Calculated properties

## InGaZnO4 with an amorphous structure, O atom (bonded to 2 In, 1 Ga and 1 Zn; 3.02 Å from the defect) at an O vacancy (charge 0; the missing O was bonded to 1 In, 1 Ga and 1 Zn; nearest metals Zn at 1.6 Å, Ga at 1.9 Å, In at 1.9 Å, Ga at 2.6 Å and Ga at 3.0 Å)
r²SCAN results
remark: not checked against measurements; a learned potential made the glass; with the core hole its sign may differ
O 1s BE shift (initial state only) vs. mean O BE of the defect-free film: -0.33 eV
initial-state oxygen 1s core-electron binding energy minus that of the same atom without the defect: -0.01 eV